tetragonal-phase MoSi2(110) / TiN(111) (Ti-terminated) coincidence interface containing interstitial N, area per solute 0.71 nm², supercell with 4:9 surface cells, rotation angle 0.1°, in-plane strains in TiN of 0.9% and 0.6% by DFT-r2SCAN (remark: this method missed its lab check; an idealized interface, with no sites tried inside the TiN; the conductor would break within itself first) => Rice-Wang change in the work of separation per solute atom (negative if embrittling) (solute on the MoSi2 fracture surface) -0.86 eV, change in the work of separation per area (solute on the MoSi2 fracture surface) -0.19 J/m²
interstitial F at the coincidence interface of C54 TiSi2(001) with Ta-terminated WC-type TaN(0001), one solute atom per 1.38 nm², matched at 7:19 surface cells, rotated by 4.2°, TaN strained by -1.2% and -1.8%, with a the shortest axis and c the longest by DFT-r2SCAN (remark: this method missed its lab check; an idealized interface, with no sites tried inside the TaN; the host has moments that may be an artifact; the conductor would break within itself first) => Rice-Wang change in the work of separation per solute atom (negative if embrittling) (solute on the TaN fracture surface) -2.12 eV, change in the work of separation per area (solute on the TaN fracture surface) -0.25 J/m²
O at the Ru(0001)/bcc Ta(110) coincidence interface, A = 0.76 nm² per solute, coincidence lattice of 6:5 surface meshes, azimuthal rotation 19.5°, Ta strained by 0.2% and -1.8% by DFT-r2SCAN (remark: this method missed its lab check; an idealized interface, with no sites tried inside the Ta; the conductor would break within itself first) => Rice-Wang change in the work of separation per solute atom (negative if embrittling) (solute on the Ru fracture surface) 0.52 eV, change in the work of separation per area (solute on the Ru fracture surface) 0.11 J/m²
P replacing Cu at the Σ5 (310) symmetric tilt boundary about [001] in the θ phase CuAl2, areal solute density 1/0.91 nm⁻² by DFT-PBEsol (remark: not checked against measurements) => Rice-Wang change in the work of separation per solute atom (negative if embrittling) (solute at its most stable site on either fracture surface) -0.90 eV